BaAsH in P21/m by r2SCAN (remark: without LO-TO splitting) -> highest zone-center phonon 1993 cm⁻¹
Sr2HfZrO6 in Pm by HSE06 (remark: without LO-TO splitting) -> highest zone-center phonon 780 cm⁻¹
CaNi3 in R-3m by PBEsol (remark: without LO-TO splitting) -> highest zone-center phonon 305 cm⁻¹
CsLiCdF6 in P312 by PBEsol (remark: without LO-TO splitting) -> highest zone-center phonon 434 cm⁻¹
Cs2AuBr in P4/mmm, keeping the Cs2AuCl lattice by HSE06 (remark: without LO-TO splitting) -> highest zone-center phonon 79 cm⁻¹
Sc2In2AlN5 in R3m by PBEsol (remark: without LO-TO splitting) -> highest zone-center phonon 656 cm⁻¹
BeCdZn2Te4 in R3m by r2SCAN (remark: without LO-TO splitting) -> highest zone-center phonon 465 cm⁻¹
CaSnS2 in P4/mmm by PBEsol (remark: without LO-TO splitting) -> highest zone-center phonon 229 cm⁻¹
Ti2Ni in I4/mcm, keeping the Hf2Ni lattice by r2SCAN (remark: without LO-TO splitting) -> highest zone-center phonon 185 cm⁻¹
Y3PbC in Pm-3m by PBEsol (remark: without LO-TO splitting) -> highest zone-center phonon 417 cm⁻¹
LaAu4Pd in F-43m by HISS (remark: without LO-TO splitting) -> highest zone-center phonon 215 cm⁻¹
ZrTiPt in P4/nmm by PBEsol (remark: without LO-TO splitting) -> highest zone-center phonon 299 cm⁻¹